Calculated properties

Formula & Symmetry & Case & Method & Remark & Result \\
\hline
trigonal NaAg₂TlSe₂ & P-3m1 & (11-20)-oriented surface, 8.9 Å thick & PBEsol & - & ionisation energy 4.44 eV \\
tetragonal Ga₄AlP₄As & I-4 & neutral interstitial Li atom, 30 atoms per supercell, pure elements as reference & SCAN+rVV10 & doubtful: it includes the strain energy of another functional's geometry & formation energy 0.63 eV \\
orthorhombic Y₂MnGa₈ & Cmmm & Sr dopant on an Y site, substituted fraction x = 1/6 & PBEsol+DMFT & - & long-time d-shell moment in the paramagnet (maximum over sites) 1.986 μB; maximum instantaneous local moment of a d shell 2.602 μB \\
Ba₂As & - & (100) thin film, thickness t ≈ 10 Å & HISS+SOC & - & computed bandgap energy 0.00 eV \\
tetragonal Cs₂MnF₅ & P4/mmm & Cd dopant on a Mn site, substituted fraction x = 1/4 & HSE03 & not the ground state & computed widest gap in the density of states around EF 2.908 eV; computed energy gap between occupied and unoccupied states 2.908 eV; net magnetic moment of the simulation cell (spin only) 11 μB; largest atomic spin magnetic moment 3.441 μB \\
tetragonal MgAl₂Se₄ & I-4 & Sb dopant on a Se site, substituted fraction x = 1/20 & PET-OMat-S+D3(BJ) (machine-learned potential) & - & ΔE_sub 2.70 eV \\
monoclinic CoAl₇ & P2/m & - & r2SCAN & - & near-Fermi-level density of states (DOS, window half-width ≈ 0.4 eV) 0.430 states/eV per atom \\
monoclinic LaTlInBiSe₄ & P2/m & - & PET-OMat-S (machine-learned potential) & - & G_VRH 16.71 GPa; Hill Young's modulus EH 43.03 GPa; frequency of the highest optical mode at Γ in the computed cell 145.7 1/cm; mixing enthalpy with respect to P2/m LaIn₂BiSe₄ and P2/m LaTl₂BiSe₄ 4.574 meV per atom; Poisson's ratio νH in the Hill approximation 0.288; longitudinal sound speed in the polycrystalline material 2.945 km s⁻¹ \\
NbW & Fd-3m & - & PBEsol+SOC & - & near-Fermi-level density of states (DOS, window half-width ≈ 0.2 eV) 0.618 states/eV per atom; ⟨vF⟩ 7.473 10⁵ m/s \\
tetragonal Ga₂GeTe & I-42d & - & WC & doubtful: the gap is so narrow that the bands may be crossed or inverted & computed smallest direct gap 0.132 eV \\
CrNi2 & I4/mmm & (001) surface, 10.7 Å film & BLYP & - & near-Fermi-level density of states (DOS, window half-width ≈ 0.2 eV) 1.259 states/eV per atom \\
hexagonal TiRh₃ & P6₃/mmc & (10-11)-oriented surface, 9.5 Å thick & TASK & - & near-Fermi-level density of states (DOS, window half-width ≈ 0.2 eV) 0.824 states/eV per atom \\